Computed values

compound, case, method, H-W-H angle [degrees]
gaseous WCpH2⁺, "triplet, cation of: (cyclopentadienyl)dihydridotungsten", ωB97X-D3(BJ), 106